First-principles data

## low-density a-InGaZnO4 model with ρ = 5.24 g·cm⁻³, Zn atom (bonded to 4 O at 1.91 to 2.04 Å), defect-free, quenched sample 1
HSE06 on r²SCAN geometries results
remark: such values missed their lab check; a learned potential made the glass
quadrupole coupling C_Q of ⁶⁷Zn: 36.4 MHz

## amorphous multicomponent oxide with In, Ga and Zn cations in a mole ratio of 1:1:2, Zn atom (bonded to 4 O; 2.59 Å from the defect) at interstitial H (charge +1; as a hydroxyl; nearest metals Ga at 2.4 Å, Zn at 2.5 Å, Zn at 2.6 Å, Zn at 2.8 Å and Ga at 2.9 Å)
r²SCAN results
remark: such values missed their lab check; a learned potential made the glass
quadrupole coupling C_Q of ⁶⁷Zn: -18.0 MHz
field-gradient asymmetry η: 0.50

## amorphous multicomponent oxide with In, Ga and Zn cations in a mole ratio of 1:3:2, Zn atom (bonded to 4 O at 1.89 to 2.02 Å), defect-free, quenched sample 7
r²SCAN with semicore states results
remark: such values missed their lab check; a learned potential made the glass
quadrupole coupling C_Q of ⁶⁷Zn: -22.5 MHz

## amorphous multicomponent oxide with In, Ga and Zn cations in a mole ratio of 3:1:2, Zn atom (bonded to 4 O at 1.96 to 2.07 Å), defect-free, quenched sample 3
LAK on r²SCAN geometries results
remark: such values missed their lab check; a learned potential made the glass
quadrupole coupling C_Q of ⁶⁷Zn: 19.6 MHz

## amorphous multicomponent oxide with In, Ga and Zn cations in a mole ratio of 5:1:3, Zn atom (bonded to 4 O at 1.91 to 2.02 Å), defect-free, quenched sample 1
r²SCAN results
remark: such values missed their lab check; a learned potential made the glass
quadrupole coupling C_Q of ⁶⁷Zn: 23.7 MHz
field-gradient asymmetry η: 0.83

## amorphous Ga-Zn oxide (Ga:Zn = 1:5), Zn atom (bonded to 4 O at 1.90 to 2.06 Å) (the lower in coupling of 2 such), defect-free, quenched sample 1
r²SCAN results
remark: such values missed their lab check; a learned potential made the glass
quadrupole coupling C_Q of ⁶⁷Zn: -24.7 MHz
field-gradient asymmetry η: 0.06

## amorphous In-Zn oxide (In:Zn = 1:3), Zn atom (bonded to 4 O; 3.81 Å from the defect) at interstitial H (charge +1; as a hydroxyl; nearest metals Zn at 2.5 Å, Zn at 2.5 Å, Zn at 2.6 Å, Zn at 2.6 Å and Zn at 2.6 Å)
r²SCAN results
remark: such values missed their lab check; a learned potential made the glass; includes a lasting rearrangement of the glass; the sign means little, as η is near 1
quadrupole coupling C_Q of ⁶⁷Zn: -23.6 MHz
field-gradient asymmetry η: 0.91

## amorphous gallium-zinc oxide (1:2 Ga:Zn), Zn atom (bonded to 4 O at 1.94 to 2.14 Å), defect-free, quenched sample 2
r²SCAN results
remark: such values missed their lab check; a learned potential made the glass
quadrupole coupling C_Q of ⁶⁷Zn: 25.6 MHz
field-gradient asymmetry η: 0.34

## amorphous In-Ga-Zn oxide (In:Ga:Zn = 2:1:1), Zn atom (bonded to 4 O at 1.91 to 2.01 Å), defect-free, quenched sample 3
r²SCAN results
remark: such values missed their lab check; a learned potential made the glass
quadrupole coupling C_Q of ⁶⁷Zn: -17.2 MHz
field-gradient asymmetry η: 0.70